We ran r2SCAN+rVV10 with HSE06 band edges on magnesium silicon arsenide (001) on an indium phosphide (100) substrate, coincidence cell 2 (remark: not checked against measurements) and found that its valence band step from InP to MgSiAs<sub>2</sub> is 0.10 eV and its conduction band step from InP to MgSiAs<sub>2</sub> is 0.47 eV.
We ran r2SCAN with HSE06 band edges on MgIn on O-terminated diamond(001) (remark: this method failed its lab check) and found that its n-type Schottky barrier is 4.33 eV and its p-type Schottky barrier is 0.97 eV.
We ran r2SCAN with HSE06 band edges on NbAu<sub>2</sub> on top of silicon (110) (remark: this method failed its lab check) and found that its n-type Schottky barrier is 0.60 eV and its p-type Schottky barrier is 0.52 eV.
We ran r2SCAN+rVV10 on tetragonal barium titanate (110) on top of aluminum arsenide (110) and found that its work of separation is 1.64 J/m², its shortest nearest-neighbour distance across the interface is 1.81 angstrom and its dipole-induced potential shift at the interface is -2.07 eV.
We ran HSE06+SOC on a ZnSe<sub>1−x</sub>Te<sub>x</sub> (x = 0.25)/Si<sub>1−x</sub>Ge<sub>x</sub> (x = 0.90625) heterostructure, coherently strained to (110)-oriented Ge and found that its valence band step from Si<sub>0.09375</sub>Ge<sub>0.90625</sub> to ZnSe<sub>0.75</sub>Te<sub>0.25</sub> is -1.067 eV, its calculated energy gap of ZnSe<sub>0.75</sub>Te<sub>0.25</sub> is 1.953 eV and its calculated energy gap of Si<sub>0.09375</sub>Ge<sub>0.90625</sub> is 0.749 eV.
When WNi<sub>4</sub> on top of diamond (100) is calculated with DFT (r2SCAN), the energy per unit interface area is 3.02 J/m².
We ran DFT (r2SCAN) on amorphous Ti0.6Zr0.4O2 on 4H-SiC (remark: a learned potential made the glass) and found that its ρ (insulator) is 4.085 g/cc and its electronic dielectric constant of the gate insulator is 4.584.
We ran r2SCAN+rVV10 with HSE06 band edges on P2/c GdTaO4(001) on C2/m AlNbO4(20-1) (remark: 4f levels left out) and found that its valence band step from AlNbO<sub>4</sub> to GdTaO<sub>4</sub> is -1.23 eV and its conduction band step from AlNbO<sub>4</sub> to GdTaO<sub>4</sub> is -0.74 eV.
When titanium diantimonide (101) on top of Ag<sub>2</sub>BaS<sub>2</sub> (10-11) is calculated with r2SCAN+rVV10 (remark: this method failed a lab check: work of separation), the work of separation is 0.71 J/m².
When strontium sulfide (100) on a SrAs (10-10) substrate is calculated with r2SCAN+rVV10 with HSE06 band edges, the valence band step from SrAs to SrS is -1.85 eV and the conduction band step from SrAs to SrS is 1.00 eV.
We ran r2SCAN+rVV10 with HSE06 band edges on Im-3m V(110) on F-43m LiAlGe(110) (remark: this method failed a lab check: a barrier's change between two metals on one substrate) and found that its n-type Schottky barrier is 0.06 eV and its p-type Schottky barrier is 0.27 eV.
We ran DFT (r2SCAN) on TiRu on top of indium phosphide (100) and found that its energy per unit interface area is 0.52 J/m².